Calculated properties

amorphous SiO2 with 4.1 OH per nm², (dimethylamino)dimethyl(octyl)silane adsorbed, 2.90 nm² cell | r2SCAN+rVV10 (remark: crowded by its periodic images; one patch of a glass that a learned potential made; the slab has a lower form) | supercell dipole moment change due to adsorption, positive when the positive end points to the vacuum 0.39 e Å | zero-point vibrational energy correction to E_ads 0.03 eV | adsorption entropy ΔS_ads at 250 °C and 1 bar, harmonic approximation -231 J/(mol K)